Calculated properties

Formula, Case, Functional, Remark, Isotropic ¹H hyperfine coupling [MHz], Principal ¹H hyperfine value (smallest in size) [MHz], Principal ¹H hyperfine value (middle in size) [MHz], Principal ¹H hyperfine value (largest in size) [MHz]
amorphous InGaZnO₄ quenched at 270 K/ps, "H atom (neighbours Ga at 1.62 Å (which has 3 O), Zn at 2.09 Å (3 O), In at 2.30 Å (5 O); nearest O at 2.63 and 2.71 Å) at an O vacancy holding one H (charge 0; as H on metal; the missing O was bonded to 2 In, 1 Ga and 1 Zn; nearest metals Ga at 1.8 Å, Zn at 2.0 Å, In at 2.3 Å, In at 3.6 Å and In at 3.7 Å)", r2SCAN, not checked against measurements; a learned potential made the glass; this form is never the stable one in HSE06, 4.1, 3.2, 3.5, 5.5
amorphous GaZnO_x (Ga/Zn = 1/2), "H atom (neighbours Ga at 1.64 Å (which has 4 O), Zn at 1.73 Å (4 O); nearest O at 2.48 and 2.54 Å) at an O vacancy with one H 2.9 Å away (charge 0; as H on metal; the missing O was bonded to 1 Ga and 3 Zn; the metals nearest to the vacant site are Zn at 1.7 Å, Zn at 1.9 Å, Ga at 3.4 Å, Zn at 3.4 Å and Ga at 3.6 Å)", r2SCAN, not checked against measurements; a learned potential made the glass; this form is never the stable one in HSE06, 11.8, 10.0, 10.3, 15.2